Q: What does rev-vdW-DF2 give for the band of the symmetric N-H stretch of NH2 bonded to Ge (one mode per cell) at the reacting site after the step NH3(g) → NH2* + H* (at the two atoms of one dimer (bare Ge and bare Ge)) on otherwise H-covered Si(001)-2×1 (2.4 nm² cell) (remark: not checked against measurements; the product may have lower forms)?
A: The infrared intensity (per cell, field normal to the surface) is 2.0 km/mol.

Q: What does PBEsol give for the band of the umbrella of CH3 bonded to N (2 modes per cell) at the reacting site after the step O-H* + SiMe3(NMe2) → O-SiMe2(NMe2)* + CH4 on amorphous SiO2 with 4.1 OH per nm² (1.5 nm² cell) (remark: not checked against measurements; one small patch, and a learned potential made the glass; the product may have lower forms)?
A: The infrared intensity (per cell, field normal to the surface) is 3.9 km/mol.

Task: estimate the PBEsol result for the band of the rock of NH2 bonded to Si (2 modes per cell) at the reacting site before the step N-H* + SiMe2(NMe2)2 → N-SiMe2(NMe2)* + HNMe2 on (0001) surface of β-Si$_{3}$N$_{4}$ bearing 6.0 NH$_{2}$ and 6.0 NH per square nanometer (cell area 1.5 nm²) (remark: not checked against measurements; less sure, as it couples to atoms that were held).
Answer: infrared intensity (per cell, field normal to the surface) 3.3 km/mol

Task: estimate the PBEsol result for the band of the bend of OH bonded to three Al (the lower in wavenumber of 2 such; one mode per cell) on amorphous Al$_{2}$O$_{3}$ with a surface OH density of 7.2 nm⁻² (cell area 1.1 nm²) (remark: not checked against measurements; one small patch, and a learned potential made the glass; rough, from few k-points).
Answer: infrared intensity (per cell, summed over both in-plane directions) 490 km/mol